Calculated properties

| crystal | symmetry | case | functional | cell volume per atom [Å³/atom] |
|---|---|---|---|---|
| TaWCrC | P-3m1 | +2.4% uniaxial strain along [0001] | PET-MAD-S 1.6 (machine-learned potential) | 13.2 |